Calculated properties

Task: estimate the r²SCAN result for the gallium antimonide-I (1 1 0) surface (13.0 Å film).
Answer: ionization energy 4.67 eV
Experimentally, it has an ionisation energy of 4.76 eV (single crystal, (110) face, photoelectric threshold).

Task: estimate the PBEsol result for a (001)-oriented slab of InAs (indium arsenide) (about 14 Å thick, with Bi for the outermost As).
Answer: workfunction 4.51 eV

Task: estimate the PBEsol result for ZrTi3O8 [I-42m].
Answer: average ε∞ 7.179, zero-frequency electronic refractive index (directional average) 2.679 and extraordinary minus ordinary refractive index -0.346

Task: estimate the PBEsol result for wurtzite aluminum phosphide [P6_3mc].
Answer: lattice parameter a 3.868 Å and cell parameter along the c axis 6.341 Å

Q: What does rSCAN give for tetragonal In2AsBr3 [P4/mmm]?
A: The computed Eg is 0.00 eV.

Task: estimate the r²SCAN result for a (0 0 1)-oriented surface of ruthenarsenite (ruthenium arsenide) (12.7 Å film).
Answer: computed Eg 0.00 eV

Q: What does PBEsol+D3(BJ) give for the neutral Cd vacancy (V_{Cd}) in hexagonal NaCdP [P6_3mc] (24-atom cell, from the pure elements) (remark: doubtful: it includes the strain energy of another functional's geometry)?
A: The E_f is 2.36 eV.

Q: What does PBEsol give for the tetragonal Fe3Co2Al (1 1 0) surface [P4/mmm] (5.9 Å film)?
A: The workfunction is 4.81 eV.

Task: estimate the r²SCAN result for Sr substituting for K (10-fold site) in K4CdAs2 [R-3m] (1 in 16).
Answer: lattice parameter a 5.767 Å, cell parameter along the c axis 27.61 Å, mean distance between the dopant and its 10 nearest neighbours 3.708 Å and relative variation of the volume per atom -1.546 %

Task: estimate the PBE+D3(BJ) result for the theta-alumina (1 0 0) surface (5.7 Å film).
Answer: ionization energy 6.93 eV

Q: What does r²SCAN give for O substituting for F in H4PF [P63mc] (1 in 6)?
A: The total magnetization of the cell is 1 Bohr magnetons and the largest single-site spin moment (m_max) is 0.093 Bohr magnetons.

Task: estimate the MACE-MPA-0 (machine-learned potential) result for the neutral Ir vacancy (V_{Ir}) in rutile-type iridium oxide (24-atom cell, O-rich).
Answer: E_f -0.01 eV

Task: estimate the SevenNet-l3i5 (machine-learned potential) result for a substitutional Sn impurity at the Al site (Sn_{Al}) (site 1 of 2) in orthorhombic InB2AlP4 [Amm2] (1 in 4) (remark: doubtful: it relaxed to a cell whose proportions differ from the given one's by over 8%).
Answer: substitution energy 1.54 eV

Q: What does PET-MAD-S 1.6+D3(BJ) (machine-learned potential) give for orthorhombic MgCdHgTe3 [C222]?
A: The V/N is 34.1 Å³/atom.

Task: estimate the PBE result for Hf2TiNbO8 [I-4m2].
Answer: magnetic moment 0.08 μ_B/atom

Q: What does PBEsol give for the rhombohedral ScGaN2 (11-20) surface [R-3m] (9.3 Å film)?
A: The electron affinity χ is 2.90 eV.